compound & space group & method & largest single-site spin moment (m$_{max}$) [μ_B] \\
\hline
Mn$_3$Te$_4$Zn & #215 & r²SCAN+rVV10 & 4.440 \\